Simulation summary

compound; space group; case; theory; calculated offset of the smallest direct gap above the band gap in the presence of spin-orbit interaction [eV]
orthorhombic KY₂CuS₄; Cmcm; gap: HSE06, wavelength: 589, thickness: 500; HSE06 (with PBE's spin-orbit coupling added); 0.14